Calculated properties

With rev-vdW-DF2, we obtain for HCl* → Cl* + H* on O-precovered Mo(110) (10.7 O/nm²) (1.12 nm² cell) (remark: this method missed its lab check on clean surfaces' barriers; an adsorbed state may be short-lived; the layer has a lower arrangement that the search missed; the saddle is mainly another motion than the bond's breaking) an energy barrier for the surface reaction from the adsorbed initial state of 0.31 eV. With B2GP-PLYP-D3(BJ)//ωB97X-D3(BJ), we obtain for gaseous Ta(SiH3)F4 (name: tetrafluoro(silyl)tantalum) (remark: not checked against measurements) a vertical ionization energy of 10.60 eV, an adiabatic ionization potential with rearrangement of the cation of 8.40 eV, an electron affinity at the fixed neutral geometry of 0.72 eV, an adiabatic electron affinity (EA_a) of 1.41 eV and a vertical detachment energy (VDE) of the anion of 2.09 eV. With DFT (r2SCAN), we obtain for P42/nmc tetragonal Hf0.5Zr0.5O2, Ga on 12.5% of cation sites, compensating O vacancies on 3.12% of O sites (clamped to the polar phase's (001) plane at -2% biaxial strain, in its own lowest orientation, one quasi-random Hf14Zr14Ga4O62 cell) (remark: not checked against measurements; the tetragonal cell is distorted, and is tetragonal only on average) a shortest pseudocubic lattice parameter of 4.926 Å, a middle pseudocubic lattice parameter of 5.126 Å and a longest pseudocubic lattice parameter of 5.166 Å. With r²SCAN-D4//ωB97X-D3(BJ), we obtain for the gas-phase dissociation CH2Br2 → CH2Br + Br (remark: not checked against measurements) a bond dissociation energy D_0 of 2.62 eV.